## SbGaO2Se [P4mm]
PBEsol results
average volume per atom: 16 Å3/atom

## Bi<sub>4</sub>Sb<sub>2</sub>Se<sub>9</sub> [Cm]
MS-PBEl results
remark: doubtful: it includes the strain energy of another functional's geometry
heat of formation: -0.3 eV per atom

## Co<sub>4</sub>Ga [I4/m], spins alternating (001) planes
LDA results
computed E<sub>gap</sub>: 0.0 eV

## Pb<sub>2</sub>ScBiO<sub>6</sub> [Fm-3m]
PBEsol results
heat of formation: -1.7 eV per atom

## TaCoAg<sub>2</sub>Al<sub>4</sub> [P4/mmm]
PBEsol results
DOS within ~0.2 eV of E<sub>F</sub>: 0.541 states/eV per atom
spin polarization P close to the Fermi level: -31.24 %
maximum site-projected spin moment: 1.206 μ_B
magnetocrystalline anisotropy K per atom (K > 0 for an easy axis): -0.060 meV/atom
magnetocrystalline anisotropy energy density (positive for an easy axis): -0.628 MJ/m³
orbital magnetic moment of the most magnetic element: 0.061 μ_B

## BaAu<sub>2</sub> [P6/mmm]
PBEsol results
DOS within ~0.2 eV of E<sub>F</sub>: 0.317 states/eV per atom
shear modulus (VRH average): 18.41 GPa
E<sub>VRH</sub>: 49.51 GPa
C11: 102.9 GPa
C12: 73.37 GPa
C13: 34.68 GPa

## SrCa3Cu4 [P3m1]
PET-OMat-S (machine-learned potential) results
heat of formation: -0.1 eV per atom

## HfScRu [Pmmm], +1.5% uniaxial strain along [010], other dimensions held
MACE-MPA-0 (machine-learned potential) results
total energy per atom referenced to zero strain: 2.498 meV/atom
σ (uniaxial, tension positive): 2.814 GPa

## ZrAuSn [Pnma]
PBEsol results
density ρ: 11.17 g/cm^3
mean distance to the closest neighbouring atom: 2.788 angstrom
unit cell dimension a: 6.611 angstrom
lattice parameter b: 4.537 angstrom
unit-cell parameter c: 8.069 angstrom
mean distance between the gold site and the 10 closest atoms: 2.983 angstrom

## BaGeAs<sub>2</sub>O<sub>8</sub> [C2/m]
LAK results
threshold energy for strong absorption (10 per micrometer): 5.268 eV
optical reflectivity at a wavelength of 589 nm: 8.297 %
refractive index at a wavelength of 589 nm: 1.809
absorption index k at 589 nm: 0.000
refractive index at a wavelength of 193 nm: 2.128
absorption index k at 193 nm: 0.402

## SrGaTaO<sub>5</sub> [C2/c]
vdW-DF-cx results
average volume per atom: 14 Å3/atom

## Sb<sub>3</sub>Ga<sub>3</sub>N<sub>5</sub>As [P3m1]
rev-vdW-DF2 results
computed E<sub>gap</sub>: 0.0 eV